According to PET-OMat-S (machine-learned potential), Te2MoO9 (space group P-3m1) has a single-crystal elastic constant C44 of 191.2 GPa and a highest Gamma-point phonon wavenumber of the calculated cell of 930.4 cm^-1.

At the LDA level, InScGaAlO6 (space group R3) shows a single-crystal elastic constant C44 of 93.81 GPa, a highest Gamma-point phonon wavenumber of the calculated cell of 688.2 cm^-1, a mixing energy relative to InGa2AlO6 and InSc2AlO6 in the R3 structure of 2.380 meV/atom, a Poisson's ratio (Hill) of 0.306, a longitudinal sound speed in the polycrystalline material of 7.731 km s⁻¹ and a shear sound speed (polycrystalline) of 4.085 km s⁻¹.

At the PET-MAD-S 1.6 (machine-learned potential) level, RbWN2F (space group P4/mmm) shows a single-crystal elastic constant C44 of 87.89 GPa and a Poisson's ratio (Hill) of 0.198.

According to SevenNet-0 (machine-learned potential), ordered Hf0.5Zr0.5N (space group P-3m1) has a single-crystal elastic constant C44 of 121.9 GPa and a Poisson's ratio (Hill) of 0.340.

According to SevenNet-l3i5 (machine-learned potential), TiNbO4 (space group P-421m) has a single-crystal elastic constant C44 of 73.36 GPa and a highest Gamma-point phonon wavenumber of the calculated cell of 580.9 cm^-1.

At the MACE-MPA-0+D3(BJ) (machine-learned potential) level, ordered Cd0.25Zn0.75S0.5Se0.5 (space group P3m1) shows a single-crystal elastic constant C44 of 16.96 GPa.

According to PBE, ordered ScTa0.5Nb0.5N2 (space group P-6m2) (remark: doubtful) has a single-crystal elastic constant C44 of 184.9 GPa, a Poisson's ratio (Hill) of 0.211, a longitudinal sound speed in the polycrystalline material of 8.090 km s⁻¹, a shear sound speed (polycrystalline) of 4.899 km s⁻¹ and a Debye temperature from elastic wave velocities of 727.1 K.

According to SevenNet-l3i5+D3(BJ) (machine-learned potential), ordered GaTe0.25Se0.75 (space group P3m1) has a single-crystal elastic constant C44 of 6.02 GPa.

According to LDA, ordered In0.5Ga0.5Se (space group R3m) has a single-crystal elastic constant C44 of 9.03 GPa.

At the PET-OMat-S (machine-learned potential) level, MnFeTe2 (space group P-3m1) shows a single-crystal elastic constant C44 of 44.79 GPa, a Poisson's ratio (Hill) of 0.200, a longitudinal sound speed in the polycrystalline material of 3.712 km s⁻¹, a shear sound speed (polycrystalline) of 2.272 km s⁻¹ and a Debye temperature from elastic wave velocities of 278.1 K.

According to PET-OMAD-S (machine-learned potential), Hf4ZnSi (space group I422) has a single-crystal elastic constant C44 of 72.87 GPa.

According to PBEsol, PbSb2O6-type SrSb2O6 has a single-crystal elastic constant C44 of 40.05 GPa, a Poisson's ratio (Hill) of 0.290, a longitudinal sound speed in the polycrystalline material of 5.430 km s⁻¹, a shear sound speed (polycrystalline) of 2.953 km s⁻¹ and a Debye temperature from elastic wave velocities of 402.1 K.

At the PET-OMat-S (machine-learned potential) level, HfSiC2 (space group P3m1) shows a single-crystal elastic constant C44 of 13.13 GPa.

At the PET-OMat-S (machine-learned potential) level, MnFeCo (space group I4mm) shows a single-crystal elastic constant C44 of 110.1 GPa, a Poisson's ratio (Hill) of 0.209, a longitudinal sound speed in the polycrystalline material of 5.226 km s⁻¹, a shear sound speed (polycrystalline) of 3.170 km s⁻¹ and a Debye temperature from elastic wave velocities of 462.0 K.

At the PET-MAD-S 1.6 (machine-learned potential) level, AgCuBr2 (space group R3m) shows a single-crystal elastic constant C44 of 1.28 GPa, a Poisson's ratio (Hill) of 0.452, a longitudinal sound speed in the polycrystalline material of 2.890 km s⁻¹, a shear sound speed (polycrystalline) of 0.855 km s⁻¹ and a Debye temperature from elastic wave velocities of 98.09 K.

At the PET-OMat-S (machine-learned potential) level, CoAl2 (space group P-3m1) shows a single-crystal elastic constant C44 of 41.86 GPa.

According to PBEsol, In2GaPAs2 (space group P3m1) (remark: doubtful) has a single-crystal elastic constant C44 of 28.47 GPa, a Poisson's ratio (Hill) of 0.293, a theoretical Vickers hardness (Hv, empirical model) of 4.537 GPa, a longitudinal sound speed in the polycrystalline material of 4.433 km s⁻¹, a shear sound speed (polycrystalline) of 2.399 km s⁻¹ and a Debye temperature from elastic wave velocities of 271.0 K.

At the SevenNet-0 (machine-learned potential) level, ordered CdGe0.5Si0.5O3 (space group R3) shows a single-crystal elastic constant C44 of 26.03 GPa, a highest Gamma-point phonon wavenumber of the calculated cell of 700.7 cm^-1, a Poisson's ratio (Hill) of 0.360, a longitudinal sound speed in the polycrystalline material of 5.872 km s⁻¹, a shear sound speed (polycrystalline) of 2.745 km s⁻¹ and a Debye temperature from elastic wave velocities of 410.4 K.

At the PET-OMat-S (machine-learned potential) level, ordered Mg0.25Cd0.5Zn0.25Te (space group I-4) shows a single-crystal elastic constant C44 of 20.49 GPa and a Poisson's ratio (Hill) of 0.319.

According to PET-OMat-S (machine-learned potential), ordered Hg0.5Zn0.5S (space group P3m1) has a single-crystal elastic constant C44 of 22.30 GPa.

According to PET-OMat-S+D3(BJ) (machine-learned potential), ordered GaTe0.5Se0.5 (space group P3m1) has a single-crystal elastic constant C44 of 10.58 GPa and a Poisson's ratio (Hill) of 0.246.

According to PET-OMAD-S (machine-learned potential), WSiC2 (space group P63mc) has a single-crystal elastic constant C44 of 48.33 GPa.

At the Stillinger-Weber (force field) level, ordered Cd0.5Hg0.5Te0.25Se0.75 (space group P3m1) shows a single-crystal elastic constant C44 of 20.19 GPa, a highest Gamma-point phonon wavenumber of the calculated cell of 242.4 cm^-1 and a mixing energy relative to CdHgTe2 and CdHgSe2 in the P3m1 structure of 6.460 meV/atom.

At the PET-OMAD-S (machine-learned potential) level, ordered AlAs0.5Sb0.5 (space group P3m1) shows a single-crystal elastic constant C44 of 25.73 GPa.